{"formula": "reaction Co(iPr-amd)2* → Co(iPr-amd)* + iPr-amd* on Co(0001)", "case": "iPr-amd: N,N'-diisopropylacetamidinate", "xc": "harmonic transition-state theory on r²SCAN+rVV10//rev-vdW-DF2", "remark": "the same calculation in rev-vdW-DF2 missed its lab check on barriers; may be bound too weakly, as this method favours another spin; DFT didn't follow the whole path", "log10(kf/s⁻¹) at 200 °C": 7.4, "log10(kf/s⁻¹) at 300 °C": 8.3, "log10(kf/s⁻¹) at 400 °C": 8.9, "common logarithm of the rate constant of the back reaction in s⁻¹ per site, at 300 °C and unit coverages": 2.7, "log10 of the reactive uptake coefficient per gas-surface collision at T = 300 °C": 0.0}
{"formula": "BO_ads → B_ads + O_ads on the (321) surface of molybdenum", "xc": "harmonic transition-state theory on RPBE//rev-vdW-DF2", "log10(kf/s⁻¹) at 200 °C": 4.1, "log10(kf/s⁻¹) at 300 °C": 5.6, "log10(kf/s⁻¹) at 400 °C": 6.7, "common logarithm of the rate constant of the back reaction in s⁻¹ per site, at 300 °C and unit coverages": 6.7}
{"formula": "surface reaction CH2C_ads → CH2_ads + C_ads on Si-terminated WSi2(112) in the tetragonal phase", "xc": "harmonic transition-state theory on r²SCAN+rVV10//rev-vdW-DF2", "remark": "the same calculation in rev-vdW-DF2 missed its lab check on barriers; the surface itself rearranges; the saddle has no imaginary mode on a rigid slab; the saddle is mainly another motion than the bond's breaking", "log10(kf/s⁻¹) at 200 °C": 0.7, "log10(kf/s⁻¹) at 300 °C": 2.8, "log10(kf/s⁻¹) at 400 °C": 4.4, "common logarithm of the rate constant of the back reaction in s⁻¹ per site, at 300 °C and unit coverages": 7.6}
{"formula": "reaction Ru(PhEt)(chd)* + O* → Ru(cyclo[C(CHCH3)CHCHCHCHCH])(chd)* + OH* on Ru(0001) precovered with 5.0 O per nm²", "case": "1.59 nm² cell, PhEt: ethylbenzene, chd: 1,3-cyclohexadiene", "xc": "harmonic transition-state theory on rev-vdW-DF2", "remark": "this method missed its lab check on clean surfaces' barriers; may be too fast, as any rise to the separated fragments isn't counted", "common logarithm of the rate constant of the forward reaction in s⁻¹ per site, at 200 °C and unit coverages": -0.9, "common logarithm of the rate constant of the forward reaction in s⁻¹ per site, at 300 °C and unit coverages": 1.7, "common logarithm of the rate constant of the forward reaction in s⁻¹ per site, at 400 °C and unit coverages": 3.5}
{"formula": "the reaction Al(N(CH3)2)Cl* → Al(N(CH3)2)* + Cl* on Al/Rh-terminated RhAl(110)", "xc": "harmonic transition-state theory on rev-vdW-DF2", "remark": "this method missed its lab check on barriers", "log10(kf/s⁻¹) at 200 °C": 6.9, "log10(kf/s⁻¹) at 300 °C": 8.1, "log10(kf/s⁻¹) at 400 °C": 9.0, "common logarithm of the rate constant of the back reaction in s⁻¹ per site, at 300 °C and unit coverages": 11.0}
{"formula": "dissociation of adsorbed hfac into CF3C(O)CC(CF3)O* and H* on Cu(111)", "case": "hfac: hexafluoroacetylacetonate", "xc": "harmonic transition-state theory on RPBE//rev-vdW-DF2", "log10(kf/s⁻¹) at 200 °C": 0.2, "log10(kf/s⁻¹) at 300 °C": 2.3, "log10(kf/s⁻¹) at 400 °C": 3.8, "common logarithm of the rate constant of the back reaction in s⁻¹ per site, at 300 °C and unit coverages": 7.6}
{"formula": "breakdown of adsorbed Al(N(CH3)2)2Br into surface-bound Al(N(CH3)2)Br and N(CH3)2 fragments on the aluminum-terminated (110) face of Al3Ta", "xc": "harmonic transition-state theory on RPBE//rev-vdW-DF2", "log10(kf/s⁻¹) at 200 °C": 3.4, "log10(kf/s⁻¹) at 300 °C": 5.1, "log10(kf/s⁻¹) at 400 °C": 6.3, "common logarithm of the rate constant of the back reaction in s⁻¹ per site, at 300 °C and unit coverages": 5.4, "log10 of the reactive uptake coefficient per gas-surface collision at T = 300 °C": -1.8}
{"formula": "reaction Ir(acac)2* → Ir(CH3C(O)CHC(CH2)O)(acac)* + H* on Al/Ir-terminated IrAl(110)", "case": "acac: acetylacetonate", "xc": "harmonic transition-state theory on RPBE//rev-vdW-DF2", "log10(kf/s⁻¹) at 200 °C": 8.7, "log10(kf/s⁻¹) at 300 °C": 9.4, "log10(kf/s⁻¹) at 400 °C": 9.8, "common logarithm of the rate constant of the back reaction in s⁻¹ per site, at 300 °C and unit coverages": -1.7}
{"formula": "dissociation of Al(Me-amd)I* into AlI* and Me-amd* on Al/Ni-terminated NiAl(110)", "case": "Me-amd: N,N'-dimethylacetamidinate", "xc": "harmonic transition-state theory on RPBE//rev-vdW-DF2", "remark": "only an estimate, as no saddle converged", "log10(kf/s⁻¹) at 200 °C": 3.8, "log10(kf/s⁻¹) at 300 °C": 5.1, "log10(kf/s⁻¹) at 400 °C": 6.1, "common logarithm of the rate constant of the back reaction in s⁻¹ per site, at 300 °C and unit coverages": 9.3}
{"formula": "loss of one H atom from adsorbed SiH2F to the surface, forming SiHF* and H*, on Si-terminated TaSi2(10-12)", "xc": "harmonic transition-state theory on optB88-vdW//rev-vdW-DF2", "remark": "the same calculation in rev-vdW-DF2 missed its lab check on barriers; the surface itself rearranges", "log10(kf/s⁻¹) at 200 °C": 10.6, "log10(kf/s⁻¹) at 300 °C": 11.0, "log10(kf/s⁻¹) at 400 °C": 11.3, "common logarithm of the rate constant of the back reaction in s⁻¹ per site, at 300 °C and unit coverages": 8.5}
{"formula": "SiF(CH3)3(a) → Si(CH3)3(a) + F(a) on the Ir(111) facet", "xc": "harmonic transition-state theory on optB88-vdW//rev-vdW-DF2", "remark": "the same calculation in rev-vdW-DF2 missed its lab check on barriers", "log10(kf/s⁻¹) at 200 °C": -1.2, "log10(kf/s⁻¹) at 300 °C": 1.1, "log10(kf/s⁻¹) at 400 °C": 2.7, "common logarithm of the rate constant of the back reaction in s⁻¹ per site, at 300 °C and unit coverages": 8.5, "log10 of the reactive uptake coefficient per gas-surface collision at T = 300 °C": -9.6}
{"formula": "MoO(NH2)Cl4* dissociation to MoO(NH)Cl4* and H* on the Mo/N termination of β-Mo2N(001)", "xc": "harmonic transition-state theory on rev-vdW-DF2", "remark": "this method missed its lab check on barriers", "log10(kf/s⁻¹) at 200 °C": 2.2, "log10(kf/s⁻¹) at 300 °C": 4.1, "log10(kf/s⁻¹) at 400 °C": 5.4, "common logarithm of the rate constant of the back reaction in s⁻¹ per site, at 300 °C and unit coverages": 3.5}
{"formula": "CH2OH(a) → CHOH(a) + H(a) on the Rh(211) facet", "xc": "harmonic transition-state theory on rev-vdW-DF2", "remark": "this method missed its lab check on barriers", "log10(kf/s⁻¹) at 200 °C": 11.7, "log10(kf/s⁻¹) at 300 °C": 12.0, "log10(kf/s⁻¹) at 400 °C": 12.2, "common logarithm of the rate constant of the back reaction in s⁻¹ per site, at 300 °C and unit coverages": 7.3}
{"formula": "reaction tmeda* → CH3N(CH3)CH2CHN(CH3)CH3* + H* on Ni-terminated δ-Ni2Si(100) (axes b < a < c)", "case": "tmeda: tetramethylethylenediamine", "xc": "harmonic transition-state theory on rev-vdW-DF2", "remark": "this method missed its lab check on barriers", "log10(kf/s⁻¹) at 200 °C": 2.7, "log10(kf/s⁻¹) at 300 °C": 4.7, "log10(kf/s⁻¹) at 400 °C": 6.0, "common logarithm of the rate constant of the back reaction in s⁻¹ per site, at 300 °C and unit coverages": 6.3, "log10 of the reactive uptake coefficient per gas-surface collision at T = 300 °C": 0.0}
{"formula": "surface reaction SiHCl_ads → SiCl_ads + H_ads on CoSi(100), Co/Si termination", "xc": "harmonic transition-state theory on optB88-vdW//rev-vdW-DF2", "remark": "the same calculation in rev-vdW-DF2 missed its lab check on barriers", "log10(kf/s⁻¹) at 200 °C": 10.7, "log10(kf/s⁻¹) at 300 °C": 11.2, "log10(kf/s⁻¹) at 400 °C": 11.5, "common logarithm of the rate constant of the back reaction in s⁻¹ per site, at 300 °C and unit coverages": 11.4}
{"formula": "the reaction Hacac* → acac* + H* on Ni/Si-terminated NiSi(111)", "case": "Hacac: acetylacetone (enol), acac: acetylacetonate", "xc": "harmonic transition-state theory on rev-vdW-DF2", "remark": "this method missed its lab check on barriers", "log10(kf/s⁻¹) at 200 °C": 12.0, "log10(kf/s⁻¹) at 300 °C": 12.3, "log10(kf/s⁻¹) at 400 °C": 12.5, "common logarithm of the rate constant of the back reaction in s⁻¹ per site, at 300 °C and unit coverages": 1.5, "log10 of the reactive uptake coefficient per gas-surface collision at T = 300 °C": 0.0}
{"formula": "loss of one F atom from adsorbed SiCl2F to the surface, forming SiCl2* and F*, on Si-terminated NiSi2(111)", "xc": "harmonic transition-state theory on rev-vdW-DF2", "remark": "this method missed its lab check on barriers", "log10(kf/s⁻¹) at 200 °C": 1.5, "log10(kf/s⁻¹) at 300 °C": 3.5, "log10(kf/s⁻¹) at 400 °C": 4.8, "common logarithm of the rate constant of the back reaction in s⁻¹ per site, at 300 °C and unit coverages": 4.6}
{"formula": "the reaction TiF2* → TiF* + F* on Si-terminated C49-TiSi2(021) (axes a < c < b)", "xc": "harmonic transition-state theory on rev-vdW-DF2", "remark": "this method missed its lab check on barriers; the surface itself rearranges", "log10(kf/s⁻¹) at 200 °C": 7.2, "log10(kf/s⁻¹) at 300 °C": 8.3, "log10(kf/s⁻¹) at 400 °C": 9.1}
{"formula": "NO* → N* + O* on Al-terminated θ-CuAl2(001)", "xc": "harmonic transition-state theory on RPBE//rev-vdW-DF2", "remark": "the saddle has no imaginary mode on a rigid slab; the surface itself rearranges", "log10(kf/s⁻¹) at 200 °C": 10.7, "log10(kf/s⁻¹) at 300 °C": 11.1, "log10(kf/s⁻¹) at 400 °C": 11.4, "common logarithm of the rate constant of the back reaction in s⁻¹ per site, at 300 °C and unit coverages": -19.3}
{"formula": "the reaction H2O* + O* → 2 OH* on N-terminated ε-TaN(10-11)", "xc": "harmonic transition-state theory on optB88-vdW//rev-vdW-DF2", "remark": "the same calculation in rev-vdW-DF2 missed its lab check on barriers", "common logarithm of the rate constant of the forward reaction in s⁻¹ per site, at 200 °C and unit coverages": 9.2, "common logarithm of the rate constant of the forward reaction in s⁻¹ per site, at 300 °C and unit coverages": 9.8, "common logarithm of the rate constant of the forward reaction in s⁻¹ per site, at 400 °C and unit coverages": 10.1, "common logarithm of the rate constant of the back reaction in s⁻¹ per site, at 300 °C and unit coverages": 4.2}
{"formula": "CHOH* → CH* + OH* over the Si-terminated (011) facet of PtSi (b < a < c)", "xc": "harmonic transition-state theory on r²SCAN+rVV10//rev-vdW-DF2", "remark": "the same calculation in rev-vdW-DF2 missed its lab check on barriers", "log10(kf/s⁻¹) at 200 °C": 5.1, "log10(kf/s⁻¹) at 300 °C": 6.3, "log10(kf/s⁻¹) at 400 °C": 7.2}
{"formula": "dissociation of adsorbed SiCl2SiCl3 into adsorbed SiCl3 and SiCl2 on the Si-terminated (112) surface of tetragonal MoSi2", "xc": "harmonic transition-state theory on optB88-vdW//rev-vdW-DF2", "remark": "the same calculation in rev-vdW-DF2 missed its lab check on barriers; only an estimate, as no saddle converged", "log10(kf/s⁻¹) at 200 °C": 4.9, "log10(kf/s⁻¹) at 300 °C": 6.2, "log10(kf/s⁻¹) at 400 °C": 7.1, "common logarithm of the rate constant of the back reaction in s⁻¹ per site, at 300 °C and unit coverages": 2.6}
{"formula": "the reaction Rh(cyclo[CCHCHCHCH])(C2H4)2* → Rh(C2H4)2* + cyclo[CCHCHCHCH]* on Si-terminated MnP-type RhSi(011) (axes b < a < c)", "xc": "harmonic transition-state theory on rev-vdW-DF2", "remark": "this method missed its lab check on barriers; the saddle has no imaginary mode on a rigid slab; the barrier may be too low, as DFT didn't follow the whole path", "log10(kf/s⁻¹) at 200 °C": 2.0, "log10(kf/s⁻¹) at 300 °C": 3.8, "log10(kf/s⁻¹) at 400 °C": 5.1, "common logarithm of the rate constant of the back reaction in s⁻¹ per site, at 300 °C and unit coverages": 0.6}
{"formula": "the reaction SiH3N(CH3)2* → SiH2N(CH3)2* + H* on Si-terminated TiSi(210) (axes b < c < a)", "xc": "harmonic transition-state theory on rev-vdW-DF2", "remark": "this method missed its lab check on barriers", "log10(kf/s⁻¹) at 200 °C": 13.0, "log10(kf/s⁻¹) at 300 °C": 13.1, "log10(kf/s⁻¹) at 400 °C": 13.1, "common logarithm of the rate constant of the back reaction in s⁻¹ per site, at 300 °C and unit coverages": 10.7, "log10 of the reactive uptake coefficient per gas-surface collision at T = 300 °C": 0.0}
{"formula": "loss of one H atom from adsorbed CH2CH to the surface, forming C2H2* and H*, on Al-terminated Al3Ti(110)", "xc": "harmonic transition-state theory on r²SCAN+rVV10//rev-vdW-DF2", "remark": "the same calculation in rev-vdW-DF2 missed its lab check on barriers", "log10(kf/s⁻¹) at 200 °C": 6.8, "log10(kf/s⁻¹) at 300 °C": 7.9, "log10(kf/s⁻¹) at 400 °C": 8.6, "common logarithm of the rate constant of the back reaction in s⁻¹ per site, at 300 °C and unit coverages": 6.8}
{"formula": "the reaction Ti(NH)I4* + H* → Ti(NH)I3* + HI* on N/Ti-terminated TiN(100)", "xc": "harmonic transition-state theory on RPBE//rev-vdW-DF2", "remark": "the barrier may be too low, as DFT didn't follow the whole path", "common logarithm of the rate constant of the forward reaction in s⁻¹ per site, at 200 °C and unit coverages": 0.3, "common logarithm of the rate constant of the forward reaction in s⁻¹ per site, at 300 °C and unit coverages": 2.5, "common logarithm of the rate constant of the forward reaction in s⁻¹ per site, at 400 °C and unit coverages": 4.1, "common logarithm of the rate constant of the back reaction in s⁻¹ per site, at 300 °C and unit coverages": 3.8}
{"formula": "the reaction cyclo[CCCHCHCH]* → CCHCHCHC* on Al/Co-terminated CoAl(110)", "xc": "harmonic transition-state theory on optB88-vdW//rev-vdW-DF2", "remark": "the same calculation in rev-vdW-DF2 missed its lab check on barriers", "log10(kf/s⁻¹) at 200 °C": 8.1, "log10(kf/s⁻¹) at 300 °C": 8.9, "log10(kf/s⁻¹) at 400 °C": 9.5, "lg(k_rev/s⁻¹) at 300 °C": -1.1}
{"formula": "decomposition COH* → CO* + H* over Al-terminated γ-TiAl(110)", "xc": "harmonic transition-state theory on r²SCAN+rVV10//rev-vdW-DF2", "remark": "the same calculation in rev-vdW-DF2 missed its lab check on barriers; the slab's lower magnetic state isn't used", "log10(kf/s⁻¹) at 200 °C": 6.4, "log10(kf/s⁻¹) at 300 °C": 7.6, "log10(kf/s⁻¹) at 400 °C": 8.4, "common logarithm of the rate constant of the back reaction in s⁻¹ per site, at 300 °C and unit coverages": -1.5}
{"formula": "C2H6(a) → C2H5(a) + H(a) on the Pt(111) facet", "xc": "harmonic transition-state theory on RPBE//rev-vdW-DF2", "remark": "the reactant is unbound in this method, so this means little", "log10(kf/s⁻¹) at 200 °C": 3.3, "log10(kf/s⁻¹) at 300 °C": 4.8, "log10(kf/s⁻¹) at 400 °C": 5.8}
{"formula": "surface reaction CO2_ads → CO_ads + O_ads on CoSi2(110), Co/Si termination", "xc": "harmonic transition-state theory on r²SCAN+rVV10//rev-vdW-DF2", "remark": "the same calculation in rev-vdW-DF2 missed its lab check on barriers", "log10(kf/s⁻¹) at 200 °C": 7.8, "log10(kf/s⁻¹) at 300 °C": 8.9, "log10(kf/s⁻¹) at 400 °C": 9.7, "common logarithm of the rate constant of the back reaction in s⁻¹ per site, at 300 °C and unit coverages": -5.6, "log10 of the reactive uptake coefficient per gas-surface collision at T = 300 °C": -0.1}
{"formula": "the reaction Hf(NH3)CpCl2* → Hf(NH3)CpCl* + Cl* on Hf/N-terminated HfN(100)", "xc": "harmonic transition-state theory on r²SCAN+rVV10//rev-vdW-DF2", "remark": "the same calculation in rev-vdW-DF2 missed its lab check on barriers; the program warned about an electronic state", "log10(kf/s⁻¹) at 200 °C": 9.8, "log10(kf/s⁻¹) at 300 °C": 10.4, "log10(kf/s⁻¹) at 400 °C": 10.8, "common logarithm of the rate constant of the back reaction in s⁻¹ per site, at 300 °C and unit coverages": 8.7}
{"formula": "reaction of adsorbed NbI5 with adsorbed H to form adsorbed NbI4 and adsorbed HI on the Si-terminated (10-12) facet of NbSi2", "xc": "harmonic transition-state theory on rev-vdW-DF2", "remark": "this method missed its lab check on barriers; further bonds break past the saddle", "common logarithm of the rate constant of the forward reaction in s⁻¹ per site, at 200 °C and unit coverages": -1.2, "common logarithm of the rate constant of the forward reaction in s⁻¹ per site, at 300 °C and unit coverages": 1.3, "common logarithm of the rate constant of the forward reaction in s⁻¹ per site, at 400 °C and unit coverages": 3.1}